DFT results

CoOF (space group No. 92), AFM ↑↓↑↓ by HSE06 => magnetic moment 0.0 μB/atom
PtSn₂HfS₈ (space group No. 10) by r²SCAN+D3(BJ) => density 5.432 g/cm³, mean distance to the nearest neighbour 2.465 Å, lattice constant a 5.887 Å, lattice constant b 7.158 Å, lattice constant c 6.293 Å, β of the conventional cell 90.30 °
Ir₂TiB₄ (space group No. 71) by MS-PBEl => calculated band gap 0.0 eV
Y6PbGe3Si4 (space group P1), -4.5% biaxial strain in the (001) plane by HSE06 => calculated band gap 0.0 eV